First-principles data

crystal  space group  system  method  remark  total magnetic moment per atom [μ_B/atom]
Ti2Pd2Sn  R-3m  (0001) surface, 9.5 Å film  r²SCAN  -  0.18
MnFeS3  P21/m, No. 11  (010) facet, slab thickness = 6.5 Å  GGA-PBEsol  doubtful  0.29
NaCrF6  Fm-3m, No. 225  (001) facet, slab thickness = 8.1 Å  r²SCAN  -  0.12
MgLaCu2  -  (10-10) thin film, ~8 Å thick, outermost Cu replaced by Co  r²SCAN  -  0.34
La2FeGe4  Amm2, No. 38  -  r²SCAN  -  0.38
PuBr3-type NdBr3  -  free-standing 2D crystal, 1 monolayer  HSE06+D3(BJ)  -  0.75
KFeCl4  P21/c, No. 14  (001) facet, slab thickness = 14.6 Å  r²SCAN  -  0.83
Pd2Ni3  Pm, No. 6  -  HSE06  -  0.77
La2CoAlO6  R-3, No. 148  (11-20) facet, slab thickness = 5.4 Å  r2SCAN+rVV10  -  0.40
FeCo5Ni12  Cmmm  (100) surface, 10.4 Å film  HSE06  doubtful: the cells may be in different spin or electronic states, so their differences needn't come from the stated change  1.24
Ni7Cu2  P-31m, No. 162  (11-20) facet, slab thickness = 4.3 Å  HSE06  doubtful: the cells may be in different spin or electronic states, so their differences needn't come from the stated change  0.67
Na3CoO2  P42/mnm, No. 136  (100) facet, slab thickness = 4.6 Å  r²SCAN  -  0.33
Ho2SbO2  I4/mmm, No. 139  (100) facet, slab thickness = 3.8 Å  GGA-PBEsol  -  1.55
CoCr2Se4  C2/m, No. 12  (110) facet, slab thickness = 3.4 Å  r²SCAN  -  1.00
CrMn2Si  Fm-3m, No. 225  (110) facet, slab thickness = 3.9 Å  GGA-PBEsol  doubtful  0.49
Co2PtNi2  -  (001) thin film, thickness ≈ 8 Å, indexed as {110} in the underlying tetragonal cell, Fe substituted for the outermost Co  HSE06  -  1.57